Calculated properties

MgLi2PbS4 (I-42m) by DD-r2SCANH => calculated VBM–CBM gap 2.69 eV
HfZrPtS6 (P3m1) by r2SCAN+D3(BJ) => calculated VBM–CBM gap 0.76 eV
HfSb (R3m) by r2SCAN meta-GGA => calculated VBM–CBM gap 0.00 eV
Pt3ZnSb2 (#63), on the lattice of Pt3BiSb2 by r2SCAN+rVV10+SOC => calculated VBM–CBM gap 0.00 eV
thortveitite-type indium pyrosilicate, -4.5% biaxial strain in the (010) plane, other dimensions held by HSE06 hybrid DFT => calculated VBM–CBM gap 5.39 eV
Sn4GeS4Se6 (P3m1), +3.6% uniaxial strain along [0001], other dimensions held by HSE06+D3 => calculated VBM–CBM gap 0.57 eV
TaVP2O10 (#99), at 4 GPa by N12 => calculated VBM–CBM gap 1.35 eV
K4F3Br (Pmmm) by HSE06 hybrid DFT => calculated VBM–CBM gap 5.83 eV
Co4RhNiAl6 (Imm2), -0.5% uniaxial strain along [001] by HSE12s => calculated VBM–CBM gap 0.00 eV
COS (carbonyl sulphide) (#160) by vdW-DF2 => calculated VBM–CBM gap 4.50 eV
Zr4PbSiN2 (#10), on the lattice of Ti4PbSiN2 by r2SCAN meta-GGA => calculated VBM–CBM gap 0.00 eV
PbVO2H (#123) by HSE06 hybrid DFT => calculated VBM–CBM gap 1.77 eV
MgCd2Te3 (C2), +1.5% shear strain between [100] and [010] by HISS+SOC => calculated VBM–CBM gap 1.70 eV
InSnSb (#216) by HSE06 hybrid DFT => calculated VBM–CBM gap 0.00 eV
FePbGe (#46) by r2SCAN meta-GGA => calculated VBM–CBM gap 0.00 eV
PdAg (#11) by HISS => calculated VBM–CBM gap 0.00 eV